First-principles data

formula & theory & shortest adsorbate-to-substrate C–Mo bond distance [angstrom] & shortest adsorbate-to-substrate H–Mo bond distance [angstrom] & longest Mo-C bond length in the adsorbate [angstrom] & longest C-C bond length in the adsorbate [angstrom] & d_C–H of the adsorbed species [angstrom] \\
\hline
Mo(C$_{6}$H$_{6}$)$_{2}$(ads) on Mo(111) & rev-vdW-DF2 & 2.31 & 2.07 & 2.36 & 1.50 & 1.14 \\